Q: What does RPBE on rescaled r2SCAN geometries give for H interstitial migration in Ta (P42/mnm) (remark: the same calculation in r2SCAN missed its lab check on activation energies)?
A: The migration energy E_m along [001] excluding zero-point energy is 0.45 eV and the migration energy E_m along [001] including r2SCAN ZPE is 0.44 eV.

Q: What does RPBE on rescaled r2SCAN geometries give for P migration by the interstitial mechanism in NbSi2 (P6222) (on the way P takes a site of Si and pushes that atom out) (remark: not checked against measurements)?
A: The migration energy E_m along [001] excluding zero-point energy is 0.65 eV and the migration energy E_m along [001] including r2SCAN ZPE is 0.63 eV.

Q: What does r2SCAN+rVV10 on rescaled r2SCAN geometries give for O interstitial migration in Ta5N6 (P63/mcm) (remark: not checked against measurements; the real crystal is probably full of vacancies, unlike this ideal one; a lower path may have been missed)?
A: The migration energy E_m along [001] excluding zero-point energy is 2.03 eV and the migration energy E_m along [001] including r2SCAN ZPE is 1.98 eV.

Task: estimate the DFT (r2SCAN) result for Cl interstitial migration in RuO2 (P42/mnm) (in its equilibrium configuration Cl kicks out a host O atom and occupies its site) (remark: not checked against measurements; run without spin, though r2SCAN would give the crystal moments; an unconverged hop may be higher; reaching this path from the most stable site may cost more).
Answer: migration energy E_m along [001] excluding zero-point energy 0.99 eV and ZPE-corrected diffusion barrier along [001] 0.97 eV